First-principles data

diamond-cubic germanium, S–vacancy pair (S_Ge–V_Ge), at the measured lattice, charge +1, spin 1/2, about Cs symmetry, nucleus: Ge with 4 Ge at 2.45 to 2.46 Å, 4.16 Å from the atom with the most spin / HSE06 (remark: probably depends on the cell's size; sensitive to the k-mesh; rough, as it's sensitive to the k-mesh; the isotropic part lacks core polarization) / isotropic ⁷³Ge hyperfine constant: -6.05 MHz / ⁷³Ge dipolar hyperfine constant T (A∥ = a_iso + 2T): -2.17 MHz
rutile GeO2 in P42/mnm, Rh on Ge's site, charge +1, spin 1, about D2h symmetry, nucleus: Ge with 6 O at 1.85 to 1.91 Å, 2.93 Å from the atom with the most spin, mean of 2 alike / PBEsol on HSE06 geometries (remark: the isotropic part lacks core polarization) / isotropic ⁷³Ge hyperfine constant: 3.68 MHz / ⁷³Ge dipolar hyperfine constant T (A∥ = a_iso + 2T): -0.04 MHz